Computed values

According to HSE06 hybrid DFT, the (100) surface plane of tetragonal Zn2Pt2La [I4/mmm, no. 139] (4.0 Å slab) (remark: doubtful) has a mean density of states in a window of roughly ±0.2 eV centred on EF of 0.294 states/eV per atom.
At the LDA (VWN) level, the (110) surface plane of cubic Zn2HfSc [Fm-3m, no. 225] (9.3 Å slab) shows a mean density of states in a window of roughly ±0.2 eV centred on EF of 1.025 states/eV per atom.
According to TM, a (010)-oriented film of Rh5V (~11 Å thick, outermost Rh replaced by Ir) has a mean density of states in a window of roughly ±0.2 eV centred on EF of 0.972 states/eV per atom.
At the HSE06 hybrid DFT level, the (11-20) surface plane of trigonal Ru3Nb2Ti [P-3m1, no. 164] (4.4 Å slab) shows a mean density of states in a window of roughly ±0.2 eV centred on EF of 0.638 states/eV per atom.
According to DFT (PBEsol), cubic SnNiRhHf [F-43m, no. 216] has a mean density of states in a window of roughly ±0.2 eV centred on EF of 0.671 states/eV per atom, a mean carrier speed at the Fermi energy of 3.353 10⁵ m/s, a shear modulus (VRH average) of 35.34 GPa, a Young's modulus E in the Hill approximation of 99.64 GPa, a C11 of 200.6 GPa and a C12 of 175.1 GPa.
According to DFT (PBEsol), the (11-20) surface of Co2Pt2Ni3 [R-3m] (6.5 Å film) has a mean density of states in a window of roughly ±0.2 eV centred on EF of 1.381 states/eV per atom, a spin polarisation of the electronic states near the Fermi level of -70.12 % and a maximum atom-resolved spin moment of 1.983 μB.
According to BEEF-vdW, Ag4ZnIn2 [C2/m] has a mean density of states in a window of roughly ±0.2 eV centred on EF of 0.329 states/eV per atom.
According to HSE06 hybrid DFT, the (110) surface plane of tetragonal AgCoHf4 [P4/mmm, no. 123] (6.7 Å slab) has a mean density of states in a window of roughly ±0.2 eV centred on EF of 0.691 states/eV per atom, a spin polarisation of the electronic states near the Fermi level of 10.24 % and a maximum atom-resolved spin moment of 1.720 μB.